{"compound": "SnSiGe2", "space_group": "P3m1", "system": "+3% biaxial strain in the (0001) plane", "method": "PET-OMAD-S (machine-learned potential)", "lowest Γ-point phonon frequency excluding acoustic modes (imaginary reported as negative) [cm-1]": 54.61}
{"compound": "SiGe", "space_group": "P-6m2", "system": "+0.8% biaxial strain in the (10-10) plane", "method": "DFT-HSE06", "remark": "doubtful: the step to a band edge, which was taken from another method's bands, may not hold here", "calculated energy band gap [eV]": 0.58, "measured": "Si0.5Ge0.5 (alloy, amorphous): optical gap 1.45 eV (film, hydrogenated a-Si,Ge:H, about 50 at.% Ge, glow discharge, Tauc plot)"}